Task: estimate the r2SCAN+rVV10 result for a Hf atom (in HfI3; bonded to 3 I, and to 3 O of the surface) of the adsorbed product of the step O-H* + HfI4 → O-HfI3* + HI on hydroxylated α-Al2O3 (0001) facet with bridge-bonded OH at a surface concentration of 15.3/nm² (θ = 0.73 nm⁻²) (remark: the product may have lower forms).
Answer: smallest bonded Hf–I distance 2.79 Å, longest Hf-I bond distance 2.91 Å, minimum Hf–O bond distance to the substrate 1.95 Å, longest Hf–O bond length to the surface 2.25 Å and vertical distance above the highest heavy atom of the adsorbate-free surface 1.5 Å